Calculated properties

- splitting of cyclo[CH2CH2CHCHCH] into cyclopentadiene and atomic hydrogen on rhodium (111) (all species adsorbed): rev-vdW-DF2 (remark: the saddle is mainly another motion than the bond's breaking) C-H distance in the transition state (breaking bond) 1.16 Å, magnitude of the transition state's imaginary frequency (rigid slab) 158 cm-1, net Bader charge on the adsorbate in the transition state -0.08 e, zero-point correction to the forward barrier -0.04 eV
- reaction of adsorbed cyclo[CCCH2CH2CCHCH2CH2] with adsorbed O to adsorbed cyclo[CCCH2CH2CCCH2CH2] and OH on Ir(211): rev-vdW-DF2 (remark: a much lower path may exist) C-H distance in the transition state (breaking bond) 1.47 Å, H-O distance in the transition state (forming bond) 1.17 Å, magnitude of the transition state's imaginary frequency (rigid slab) 1284 cm-1, net Bader charge on the adsorbate in the transition state -0.98 e, zero-point correction to the forward barrier -0.15 eV
- elementary step CH3C(C)CH3* + O* → CH3C(C)CH2* + OH* on Mo(110): rev-vdW-DF2 C-H distance in the transition state (breaking bond) 1.53 Å, H-O distance in the transition state (forming bond) 1.15 Å, magnitude of the transition state's imaginary frequency (rigid slab) 1053 cm-1, net Bader charge on the adsorbate in the transition state -1.66 e, zero-point correction to the forward barrier -0.12 eV
- reaction Ru(C2H5)Cp(CO)2* → Ru(CH3CH)Cp(CO)2* + H* on Ru(0001) precovered with 10.1 O per nm², periodic surface cell of 1.59 square nanometres: rev-vdW-DF2 (remark: the barrier may be too high, as the path starts above the reactants' lowest state) C-H distance in the transition state (breaking bond) 1.52 Å, magnitude of the transition state's imaginary frequency (rigid slab) 757 cm-1, net Bader charge on the adsorbate in the transition state -0.17 e, zero-point correction to the forward barrier -0.15 eV
- dissociation of adsorbed cyclo[CCHCH(O)CHCHCH] into cyclo[CCH(O)CHCCHCH]* and H* on W(110): rev-vdW-DF2 C-H distance in the transition state (breaking bond) 1.68 Å, magnitude of the transition state's imaginary frequency (rigid slab) 992 cm-1, net Bader charge on the adsorbate in the transition state -2.36 e, zero-point correction to the forward barrier -0.19 eV
- the reaction CH2CHCHCH* → CHCHCHCH* + H* on Si-terminated C54-TiSi2(111): rev-vdW-DF2 (remark: the surface itself rearranges) C-H distance in the transition state (breaking bond) 1.50 Å, magnitude of the transition state's imaginary frequency (rigid slab) 713 cm-1, net Bader charge on the adsorbate in the transition state -2.03 e, zero-point correction to the forward barrier -0.15 eV
- CH2CHC* → CHCHC* + H* on Ni(111): rev-vdW-DF2 C-H distance in the transition state (breaking bond) 1.71 Å, magnitude of the transition state's imaginary frequency (rigid slab) 829 cm-1, net Bader charge on the adsorbate in the transition state -0.69 e, zero-point correction to the forward barrier -0.15 eV
- the reaction CH3CCH2* → CH2CCH2* + H* on Cu(111): rev-vdW-DF2 C-H distance in the transition state (breaking bond) 1.72 Å, magnitude of the transition state's imaginary frequency (rigid slab) 992 cm-1, net Bader charge on the adsorbate in the transition state -0.53 e, zero-point correction to the forward barrier -0.17 eV
- reaction CH3* → CH2* + H* on Al-terminated θ-CuAl2(001) precovered with 8.2 CH3 per nm², periodic surface cell of 1.46 square nanometres: rev-vdW-DF2 (remark: the surface itself rearranges; the layer rearranges into a higher form than its reference, and a lower one may exist) C-H distance in the transition state (breaking bond) 1.61 Å, magnitude of the transition state's imaginary frequency (rigid slab) 1219 cm-1, net Bader charge on the adsorbate in the transition state -1.27 e, zero-point correction to the forward barrier -0.20 eV
- surface dissociation step CH3CCHCCH2* + * → CH3CCHCCH* + H* on Ni/Si-terminated NiSi(111): rev-vdW-DF2 C-H distance in the transition state (breaking bond) 1.56 Å, magnitude of the transition state's imaginary frequency (rigid slab) 1026 cm-1, net Bader charge on the adsorbate in the transition state -2.27 e, zero-point correction to the forward barrier -0.17 eV
- the reaction C2H6* → C2H5* + H* on Si-terminated tetragonal MoSi2(112): rev-vdW-DF2 C-H distance in the transition state (breaking bond) 1.45 Å, magnitude of the transition state's imaginary frequency (rigid slab) 1255 cm-1, net Bader charge on the adsorbate in the transition state -0.35 e, zero-point correction to the forward barrier -0.16 eV
- reaction iPr-dad* → CH3CH(CH3)NCHCHNC(CH3)CH3* + H* on Al/Ni-terminated NiAl(110), iPr-dad: 1,4-diisopropyl-1,4-diazabutadiene: rev-vdW-DF2 C-H distance in the transition state (breaking bond) 1.78 Å, magnitude of the transition state's imaginary frequency (rigid slab) 428 cm-1, net Bader charge on the adsorbate in the transition state -1.35 e, zero-point correction to the forward barrier -0.19 eV
- the reaction CH3CH(CH3)NCCHN* → CH3C(CH3)NCCHN* + H* on Co/Si-terminated CoSi(100): rev-vdW-DF2 C-H distance in the transition state (breaking bond) 1.68 Å, magnitude of the transition state's imaginary frequency (rigid slab) 632 cm-1, net Bader charge on the adsorbate in the transition state -2.02 e, zero-point correction to the forward barrier -0.17 eV
- *CH2CHCC → *CHCHCC + *H on Al3Ta(110) (Al-terminated): rev-vdW-DF2 C-H distance in the transition state (breaking bond) 1.68 Å, magnitude of the transition state's imaginary frequency (rigid slab) 702 cm-1, net Bader charge on the adsorbate in the transition state -2.87 e, zero-point correction to the forward barrier -0.17 eV
- cyclo[CH2CH2CH2CH2CH]_ads → cyclo[CH2CH2CH2CHCH]_ads + H_ads at the Al/Sc-terminated Al3Sc(111) surface: rev-vdW-DF2 C-H distance in the transition state (breaking bond) 1.50 Å, magnitude of the transition state's imaginary frequency (rigid slab) 814 cm-1, net Bader charge on the adsorbate in the transition state -0.69 e, zero-point correction to the forward barrier -0.17 eV
- *CHNH2 → *CNH2 + *H on NiSi2(111) (Si-terminated): rev-vdW-DF2 C-H distance in the transition state (breaking bond) 1.65 Å, magnitude of the transition state's imaginary frequency (rigid slab) 933 cm-1, net Bader charge on the adsorbate in the transition state -1.06 e, zero-point correction to the forward barrier -0.17 eV